DFT results

NbTa4CrB6 (P2/m, No. 10) | MACE-MPA-0 (machine-learned potential) | bulk elastic modulus: 296 GPa